crystal; symmetry; functional; result
SrHgGeSe4; Ama2; r²SCAN+rVV10; "field gradient Vzz (Hg) -22.5 ×10²¹ V/m²; field gradient's asymmetry (Hg) 0.46"
ScIr2Zn; P4/mmm; r2SCAN; "field gradient Vzz (Ir) -13.5 ×10²¹ V/m²; field gradient's asymmetry (Ir) 0.95"
Hg3CdTe4; P-43m; r²SCAN+rVV10; "field gradient Vzz (Hg) 0.29 ×10²¹ V/m²; field gradient's asymmetry (Hg) 0.00; quadrupole coupling size (Hg) 2.75 MHz; highest NQR line (Hg) 1.37 MHz"
Ba3InGa; C2/m; r2SCAN; "field gradient Vzz (In) -13.2 ×10²¹ V/m²; field gradient's asymmetry (In) 0.43; quadrupole coupling size (In) 246 MHz; highest NQR line (In) 40.4 MHz; field gradient Vzz (Ga) -1.02 ×10²¹ V/m²; field gradient's asymmetry (Ga) 0.74"
Sr6Ir(CN2)2N3; P21212; r2SCAN; "field gradient Vzz (Ir) -65.9 ×10²¹ V/m²; field gradient's asymmetry (Ir) 0.12; quadrupole coupling size (Ir) 1301 MHz; highest NQR line (Ir) 652 MHz; field gradient Vzz (C) -4.41 ×10²¹ V/m²"
La5PtSb2; Pbam; r²SCAN+rVV10; "field gradient Vzz (Pt) 9.97 ×10²¹ V/m²; field gradient's asymmetry (Pt) 0.28"
Er2Au; Pnma; r2SCAN; "field gradient Vzz (Au) -18.0 ×10²¹ V/m²; field gradient's asymmetry (Au) 0.91; quadrupole coupling size (Au) 238 MHz; highest NQR line (Au) 135 MHz"
MoNi2Pt; Pnma; r2SCAN; "field gradient Vzz (Pt) -1.19 ×10²¹ V/m²; field gradient's asymmetry (Pt) 0.14"